Calculated properties

According to ωB97M-V//ωB97X-D3(BJ), the dissociation of an isolated SnO$_2$ molecule into SnO and O⁻ upon capture of a free electron (remark: not checked against measurements) has a 0 K thermochemical threshold energy of 0.81 eV.
At the LAK on r2SCAN geometries level, an O atom (bonded to 1 In and 3 Zn; 3.45 Å from the defect) at an O vacancy (charge +2; the missing O was bonded to 1 In and 3 Zn; nearest metals In at 2.3 Å, Zn at 2.4 Å, Zn at 2.5 Å, Zn at 2.7 Å and Zn at 3.3 Å) in non-crystalline In-Zn oxide of metal composition In:Zn = 1:2 (remark: such values missed their lab check; a learned potential made the glass) shows an oxygen-17 quadrupolar coupling C_Q of -1.29 MHz.